Simulation summary

Compound; Space group; Case; Theory; Surface energy γ [J/m^2]
Sn3Ti10Sb3; P-62m, no. 189; (0001)-oriented surface; r²SCAN+rVV10; 1.42